Calculated properties

interstitial C near the interface of nitrided SiO2 on the polar faces of 4H-SiC, 0.6 Å into the amorphous SiO2 from interface 2, the C face, (000-1), of 4H-SiC against nitrided SiO2, bonded to 1 N + 1 O + 1 Si at charge +2, bonded to 1 N + 1 O + 2 Si at charge -2
functional: TASK
remark: one site in one model; one charge is only metastable; includes a wider rearrangement of the stack; the same calculation in HSE06 missed its lab check
transition level above valence band of 4H-SiC (+2/0): -0.58 eV
transition level above valence band of 4H-SiC (-1/-2): 3.33 eV